First-principles data

harmonic transition-state theory on rev-vdW-DF2 predicts that Mo(CH3C(O)CHC(CH2)O)(acac)* → Mo(acac)* + CH3C(O)CHC(CH2)O* on the Mo(321) surface (acac: acetylacetonate) (remark: this method missed its lab check on barriers; the barrier may be too low, as DFT didn't follow the whole path) has a log10 of the forward rate constant in s⁻¹ (200 °C) of -3.7, a log10 of the forward rate constant in s⁻¹ (300 °C) of -0.7, a log10 of the forward rate constant in s⁻¹ (400 °C) of 1.5 and a log10 of the backward rate constant in s⁻¹ (300 °C, per site at unit coverages) of -6.3.

harmonic transition-state theory on optB88-vdW//rev-vdW-DF2 gives the surface step RhCl(CO)2* + H* → Rh(CO)2* + HCl* on the (111) face of rhodium (remark: the same calculation in rev-vdW-DF2 missed its lab check on barriers; no saddle, and the path may rise further) a log10 of the forward rate constant in s⁻¹ (200 °C, per site at unit coverages) of -1.6, a log10 of the forward rate constant in s⁻¹ (300 °C, per site at unit coverages) of 1.5, a log10 of the forward rate constant in s⁻¹ (400 °C, per site at unit coverages) of 3.6 and a log10 of the backward rate constant in s⁻¹ (300 °C, per site at unit coverages) of 11.4.

harmonic transition-state theory on rev-vdW-DF2 predicts that the elementary step CH3C(CH2)CH2* → TMM* + H* on Ru(10-15) (TMM = trimethylenemethane) (tmm: trimethylenemethane) (remark: this method missed its lab check on barriers) has a log10 of the forward rate constant in s⁻¹ (200 °C) of 8.5, a log10 of the forward rate constant in s⁻¹ (300 °C) of 9.2, a log10 of the forward rate constant in s⁻¹ (400 °C) of 9.7 and a log10 of the backward rate constant in s⁻¹ (300 °C, per site at unit coverages) of 6.6.

harmonic transition-state theory on r²SCAN+rVV10//rev-vdW-DF2 gives the reaction SiClN(CH3)2* → N(CH3)2* + SiCl* on Si-terminated NbSi2(10-12) (remark: the same calculation in rev-vdW-DF2 missed its lab check on barriers) a log10 of the forward rate constant in s⁻¹ (200 °C) of 9.3, a log10 of the forward rate constant in s⁻¹ (300 °C) of 10.1, a log10 of the forward rate constant in s⁻¹ (400 °C) of 10.6 and a log10 of the backward rate constant in s⁻¹ (300 °C, per site at unit coverages) of 6.3.

harmonic transition-state theory on rev-vdW-DF2 gives the surface step CH3CH(CH3)NC(CH3)O* + O* → CH3C(CH3)NC(CH3)O* + OH* on the (111) face of copper (remark: this method missed its lab check on barriers) a log10 of the forward rate constant in s⁻¹ (200 °C, per site at unit coverages) of 4.7, a log10 of the forward rate constant in s⁻¹ (300 °C, per site at unit coverages) of 6.1, a log10 of the forward rate constant in s⁻¹ (400 °C, per site at unit coverages) of 7.1 and a log10 of the backward rate constant in s⁻¹ (300 °C, per site at unit coverages) of 8.4.

harmonic transition-state theory on rev-vdW-DF2 gives the reaction C2H4* → 2 CH2* on Si-terminated Mo3Si(110) (remark: this method missed its lab check on barriers) a log10 of the forward rate constant in s⁻¹ (200 °C) of 3.6, a log10 of the forward rate constant in s⁻¹ (300 °C) of 5.2, a log10 of the forward rate constant in s⁻¹ (400 °C) of 6.4, a log10 of the backward rate constant in s⁻¹ (300 °C, per site at unit coverages) of 6.7 and a log10 of the reaction probability per collision from the gas (300 °C) of -4.7.

harmonic transition-state theory on optB88-vdW//rev-vdW-DF2 predicts that the reaction AlCpI* → Al(Cp)* + I* on Al-terminated θ-CuAl2(001) (remark: the same calculation in rev-vdW-DF2 missed its lab check on barriers; the saddle has no imaginary mode on a rigid slab) has a log10 of the forward rate constant in s⁻¹ (200 °C) of 8.1, a log10 of the forward rate constant in s⁻¹ (300 °C) of 8.5, a log10 of the forward rate constant in s⁻¹ (400 °C) of 8.8 and a log10 of the backward rate constant in s⁻¹ (300 °C, per site at unit coverages) of 9.8.

harmonic transition-state theory on r²SCAN+rVV10//rev-vdW-DF2 predicts that the reaction N2* → 2 N* on Ni-terminated δ-Ni2Si(100) (axes b < a < c) (remark: the same calculation in rev-vdW-DF2 missed its lab check on barriers; a much lower path may exist) has a log10 of the forward rate constant in s⁻¹ (200 °C) of -15.1, a log10 of the forward rate constant in s⁻¹ (300 °C) of -10.5, a log10 of the forward rate constant in s⁻¹ (400 °C) of -7.3, a log10 of the backward rate constant in s⁻¹ (300 °C, per site at unit coverages) of -1.6 and a log10 of the reaction probability per collision from the gas (300 °C) of -17.1.

harmonic transition-state theory on rev-vdW-DF2 predicts that the reaction SiBr4* → SiBr3* + Br* on Si-terminated hexagonal MoSi2(10-11) (remark: this method missed its lab check on barriers; the surface itself rearranges) has a log10 of the forward rate constant in s⁻¹ (200 °C) of 7.5, a log10 of the forward rate constant in s⁻¹ (300 °C) of 8.5, a log10 of the forward rate constant in s⁻¹ (400 °C) of 9.2, a log10 of the backward rate constant in s⁻¹ (300 °C, per site at unit coverages) of -1.1 and a log10 of the reaction probability per collision from the gas (300 °C) of -3.9.

harmonic transition-state theory on optB88-vdW//rev-vdW-DF2 predicts that Al–CH3CH(CH2)CH3 bond scission in Al(CH3CH(CH2)CH3)(Me-amd)* yielding Al(Me-amd)* + CH3CH(CH2)CH3* on RhAl(110) with Al/Rh termination (Me-amd: N,N'-dimethylacetamidinate) (remark: the same calculation in rev-vdW-DF2 missed its lab check on barriers) has a log10 of the forward rate constant in s⁻¹ (200 °C) of 6.3, a log10 of the forward rate constant in s⁻¹ (300 °C) of 7.7, a log10 of the forward rate constant in s⁻¹ (400 °C) of 8.6 and a log10 of the backward rate constant in s⁻¹ (300 °C, per site at unit coverages) of 8.1.

harmonic transition-state theory on RPBE//rev-vdW-DF2 gives the reaction Al(N(CH3)2)(CH3)* → Al(N(CH3)2)* + CH3* on Al/Sc-terminated Al3Sc(111) a log10 of the forward rate constant in s⁻¹ (200 °C) of 0.7, a log10 of the forward rate constant in s⁻¹ (300 °C) of 2.9, a log10 of the forward rate constant in s⁻¹ (400 °C) of 4.4 and a log10 of the backward rate constant in s⁻¹ (300 °C, per site at unit coverages) of 5.5.

harmonic transition-state theory on RPBE//rev-vdW-DF2 gives the reaction Mo((CH3)3CNH)((CH3)3CN)(NH2)* → Mo((CH3)3CNH2)((CH3)3CN)(NH)* on Mo/N-terminated β-Mo2N(001) (remark: the program warned about an electronic state) a log10 of the forward rate constant in s⁻¹ (200 °C) of 4.6, a log10 of the forward rate constant in s⁻¹ (300 °C) of 6.3 and a log10 of the forward rate constant in s⁻¹ (400 °C) of 7.5.

harmonic transition-state theory on r²SCAN+rVV10//rev-vdW-DF2 predicts that the reaction TaF5* → TaF4* + F* on Al-terminated Al3Ta(110) (remark: the same calculation in rev-vdW-DF2 missed its lab check on barriers) has a log10 of the forward rate constant in s⁻¹ (200 °C) of 11.4, a log10 of the forward rate constant in s⁻¹ (300 °C) of 11.7, a log10 of the forward rate constant in s⁻¹ (400 °C) of 11.9, a log10 of the backward rate constant in s⁻¹ (300 °C, per site at unit coverages) of 10.7 and a log10 of the reaction probability per collision from the gas (300 °C) of 0.0.

harmonic transition-state theory on r²SCAN+rVV10//rev-vdW-DF2 predicts that the reaction SiH2Cl* → SiHCl* + H* on Si-terminated TaSi2(10-12) (remark: the same calculation in rev-vdW-DF2 missed its lab check on barriers; further bonds break past the saddle) has a log10 of the forward rate constant in s⁻¹ (200 °C) of 13.0, a log10 of the forward rate constant in s⁻¹ (300 °C) of 13.1, a log10 of the forward rate constant in s⁻¹ (400 °C) of 13.1 and a log10 of the backward rate constant in s⁻¹ (300 °C, per site at unit coverages) of 9.9.

harmonic transition-state theory on RPBE//rev-vdW-DF2 predicts that the surface step CH2CCH2* + O* → CH2CCH* + OH* on the (111) face of iridium has a log10 of the forward rate constant in s⁻¹ (200 °C, per site at unit coverages) of -0.8, a log10 of the forward rate constant in s⁻¹ (300 °C, per site at unit coverages) of 1.6, a log10 of the forward rate constant in s⁻¹ (400 °C, per site at unit coverages) of 3.3 and a log10 of the backward rate constant in s⁻¹ (300 °C, per site at unit coverages) of 2.4.

harmonic transition-state theory on rev-vdW-DF2 predicts that the elementary step CNCNC* + * → CNC* + CN* on Ni(111) (remark: this method missed its lab check on barriers) has a log10 of the forward rate constant in s⁻¹ (200 °C) of 6.5, a log10 of the forward rate constant in s⁻¹ (300 °C) of 7.7, a log10 of the forward rate constant in s⁻¹ (400 °C) of 8.6 and a log10 of the backward rate constant in s⁻¹ (300 °C, per site at unit coverages) of 6.1.

harmonic transition-state theory on rev-vdW-DF2 gives the reaction cyclo[CH2CH2CH2CHCH]* → cyclo[CH2CH2CHCHCH]* + H* on Si-terminated C49-TiSi2(021) (axes a < c < b) (remark: this method missed its lab check on barriers) a log10 of the forward rate constant in s⁻¹ (200 °C) of 1.5, a log10 of the forward rate constant in s⁻¹ (300 °C) of 3.6, a log10 of the forward rate constant in s⁻¹ (400 °C) of 5.1, a log10 of the backward rate constant in s⁻¹ (300 °C, per site at unit coverages) of 5.5 and a log10 of the reaction probability per collision from the gas (300 °C) of -3.8.

harmonic transition-state theory on r²SCAN+rVV10//rev-vdW-DF2 gives the splitting of surface-bound SiCl2OC(CH3)(CHC(CH3)(O)) into surface-bound SiClOC(CH3)(CHC(CH3)(O)) and one Cl adatom on the CsCl-type RuSi(110) slab terminated by Ru and Si (remark: the same calculation in rev-vdW-DF2 missed its lab check on barriers; the saddle has no imaginary mode on a rigid slab) a log10 of the forward rate constant in s⁻¹ (200 °C) of 5.3, a log10 of the forward rate constant in s⁻¹ (300 °C) of 6.6, a log10 of the forward rate constant in s⁻¹ (400 °C) of 7.6 and a log10 of the backward rate constant in s⁻¹ (300 °C, per site at unit coverages) of 12.4.

harmonic transition-state theory on r²SCAN+rVV10//rev-vdW-DF2 gives W(C6H6)2* → W(C6H6)* + C6H6* on Si-terminated tetragonal WSi2(112) (remark: the same calculation in rev-vdW-DF2 missed its lab check on barriers; the path may rise further; the barrier may be far too high, as the path may not begin at the reactant's lowest pose; only an estimate, as no saddle converged) a log10 of the forward rate constant in s⁻¹ (200 °C) of -8.1, a log10 of the forward rate constant in s⁻¹ (300 °C) of -4.3, a log10 of the forward rate constant in s⁻¹ (400 °C) of -1.6, a log10 of the backward rate constant in s⁻¹ (300 °C, per site at unit coverages) of -37.4 and a log10 of the reaction probability per collision from the gas (300 °C) of -10.0.

harmonic transition-state theory on optB88-vdW//rev-vdW-DF2 gives *NH3 → *NH2 + *H over W(110) (remark: the same calculation in rev-vdW-DF2 missed its lab check on barriers) a log10 of the forward rate constant in s⁻¹ (200 °C) of 4.1, a log10 of the forward rate constant in s⁻¹ (300 °C) of 5.5, a log10 of the forward rate constant in s⁻¹ (400 °C) of 6.5, a log10 of the backward rate constant in s⁻¹ (300 °C, per site at unit coverages) of -1.9 and a log10 of the reaction probability per collision from the gas (300 °C) of -0.3.

harmonic transition-state theory on r²SCAN+rVV10//rev-vdW-DF2 predicts that the reaction CH3CH* + O* → CH3C* + OH* on Co(0001) (remark: the same calculation in rev-vdW-DF2 missed its lab check on barriers; its magnetic state may differ from rev-vdW-DF2's) has a log10 of the forward rate constant in s⁻¹ (200 °C, per site at unit coverages) of 2.5, a log10 of the forward rate constant in s⁻¹ (300 °C, per site at unit coverages) of 4.5, a log10 of the forward rate constant in s⁻¹ (400 °C, per site at unit coverages) of 5.8 and a log10 of the backward rate constant in s⁻¹ (300 °C, per site at unit coverages) of 0.9.

harmonic transition-state theory on r²SCAN+rVV10//rev-vdW-DF2 predicts that the reaction SiOC(CH3)(CHC(CH3)(O))* → acac* + Si* on Si-terminated PtSi(011) (axes b < a < c) (acac: acetylacetonate) (remark: the same calculation in rev-vdW-DF2 missed its lab check on barriers; the barrier may be too low, as DFT didn't follow the whole path; a much lower path may exist) has a log10 of the forward rate constant in s⁻¹ (200 °C) of -1.0, a log10 of the forward rate constant in s⁻¹ (300 °C) of 1.6, a log10 of the forward rate constant in s⁻¹ (400 °C) of 3.4 and a log10 of the backward rate constant in s⁻¹ (300 °C, per site at unit coverages) of 2.4.

harmonic transition-state theory on r²SCAN+rVV10//rev-vdW-DF2 gives the reaction C2H4* → CH2CH* + H* on Si-terminated Mo5Si3(110) (remark: the same calculation in rev-vdW-DF2 missed its lab check on barriers) a log10 of the forward rate constant in s⁻¹ (200 °C) of 5.2, a log10 of the forward rate constant in s⁻¹ (300 °C) of 6.4, a log10 of the forward rate constant in s⁻¹ (400 °C) of 7.3, a log10 of the backward rate constant in s⁻¹ (300 °C, per site at unit coverages) of 7.9 and a log10 of the reaction probability per collision from the gas (300 °C) of 0.0.

harmonic transition-state theory on r²SCAN+rVV10//rev-vdW-DF2 gives the reaction Rh(Me-amd)(CO)2* + H* → Rh(CO)2* + HMe-amd* on Si-terminated MnP-type RhSi(011) (axes b < a < c) (HMe-amd: N,N'-dimethylacetamidine, Me-amd: N,N'-dimethylacetamidinate) (remark: the same calculation in rev-vdW-DF2 missed its lab check on barriers) a log10 of the forward rate constant in s⁻¹ (200 °C, per site at unit coverages) of 7.4, a log10 of the forward rate constant in s⁻¹ (300 °C, per site at unit coverages) of 8.3, a log10 of the forward rate constant in s⁻¹ (400 °C, per site at unit coverages) of 9.0 and a log10 of the backward rate constant in s⁻¹ (300 °C, per site at unit coverages) of 3.0.